layered perovskite Sr2VO4, Al atom occupying a vanadium lattice site, 1 of 5 replaced by PBEsol -> electronic density of states near the Fermi level (within about 0.4 eV) 0.256 states/eV per atom, DOS spin polarization near E_F 57.57 %, total spin magnetic moment of the cell 2.322 μ_B, maximum atom-resolved spin moment 0.450 μ_B
Pd5Sn7 in I4mm, neutral Pd-site vacancy (10-fold site), 36-atom simulation cell by HSE06 -> electronic density of states near the Fermi level (within about 0.4 eV) 0.305 states/eV per atom
Pt2GeSn in Pmmn, neutral Pt-site vacancy, 32-atom simulation cell by HISS -> electronic density of states near the Fermi level (within about 0.4 eV) 0.300 states/eV per atom
Al4Ti3C6 in R-3m by r²SCAN+rVV10 -> electronic density of states near the Fermi level (within about 0.4 eV) 0.153 states/eV per atom
NiAs-type titanium monoselenide, Ca atom occupying a Ti lattice site, 1 of 18 replaced by r²SCAN -> electronic density of states near the Fermi level (within about 0.4 eV) 0.745 states/eV per atom
Y2CuSe in P2_1/m, neutral Y self-interstitial, 32-atom simulation cell by AM05 -> electronic density of states near the Fermi level (within about 0.4 eV) 0.643 states/eV per atom
MgHfNi4 in F-43m, neutral H interstitial defect, 24-atom simulation cell by r²SCAN+rVV10 -> electronic density of states near the Fermi level (within about 0.4 eV) 0.686 states/eV per atom
L12 PdCu3 in Pm-3m, Nb substituting for Pd, 1 in 8 by LDA -> electronic density of states near the Fermi level (within about 0.4 eV) 0.451 states/eV per atom